DFT results

At the r²SCAN level, La8Se3O [Cm] shows a mean distance from O to its 6 nearest neighbours of 2.623 Å and a mean distance from Se to its 6 nearest neighbours of 3.001 Å.